Computed values

B20 CoSi
functional: r²SCAN
ρ$_{calc}$: 6.86 g/cm³
E$_{hull}$ (compound itself excluded from the hull): -104 meV/atom
cohesive energy of the solid: 5.18 eV per atom
electronic DOS g(E$_{F}$): 0.14 per eV per atom
lab value: density 6.56 g/cm³ (300 K)

MnZnCdTe$_{3}$(010) surface (Imm2, #44)
functional: r2SCAN+rVV10
surface formation energy: 0.44 J m⁻²

PbIn$_{4}$Co$_{2}$Zr$_{4}$ (P2/m, #10)
functional: r²SCAN
G: 57 GPa
Young's modulus: 142 GPa

FeMgGe$_{2}$O$_{6}$ (C2/c, #15)
functional: r2SCAN+U
ρ$_{calc}$: 4.76 g/cm³
E$_{hull}$ (compound itself excluded from the hull): -1 meV/atom